{"formula": "IrBiS", "sg": "P213", "xc": "r2SCAN meta-GGA", "hole effective mass (harmonic mean over directions) [m₀]": 0.422}
{"formula": "HfTiNbSn", "sg": "P4mm", "xc": "PET-OMAD-S (machine-learned potential)", "remark": "without LO-TO splitting", "highest phonon wavenumber at q = 0 (without LO–TO splitting) [1/cm]": 241}
{"formula": "BaPb2Te3", "sg": "P-3m1", "case": "-1% biaxial strain in the (0001) plane", "xc": "MACE-MPA-0 (machine-learned potential)", "cell volume per atom [A^3/atom]": 38.0}
{"formula": "Sr2Ca2AsBiO", "sg": "I4mm", "xc": "DFT (PBEsol)", "remark": "doubtful", "hole effective mass (harmonic mean over directions) [m₀]": 0.258}
{"formula": "FeTaB", "sg": "Cmcm", "case": "8 GPa", "xc": "HSE12s", "near-Fermi-level density of states (DOS, window half-width ≈ 0.2 eV) [states/eV per atom]": 0.236, "spin polarization near the Fermi level [%]": 1.08, "largest single-site spin moment (m_max) [Bohr magnetons]": 3.171}
{"formula": "Al5Rh4Ta", "sg": "P4/mmm", "xc": "r2SCAN meta-GGA", "cell volume per atom [A^3/atom]": 13.9}
{"formula": "Ti2ZrHfGe8", "sg": "Pmm2", "xc": "DFT (PBEsol)", "cell volume per atom [A^3/atom]": 16.7}
{"formula": "UNa2O3", "sg": "C2/m", "xc": "r2SCAN meta-GGA", "remark": "doubtful", "lowest zone-centre optic mode frequency (negative when imaginary) [1/cm]": 74.17}